crystal & space group & case & functional & remark & result \\
\hline
TaSiC2 & P63mc & - & PBE & without LO-TO splitting & highest optical phonon frequency at Γ 715 cm-1 \\
NaLaCd4P4 & P2/m & - & SevenNet-0 (machine-learned potential) & - & V/N 23 Å^3/atom \\
HfTiSi4 & F222 & (110) surface, 4.2 Å film & PBE & - & workfunction 3.4 eV \\
WMo3Se8 & Pmm2 & neutral Se vacancy (site 1 of 4), 24-atom cell, chemical potentials of the pure elements & r2SCAN & doubtful: it includes the strain energy of another functional's geometry & ΔEf 3.0 eV \\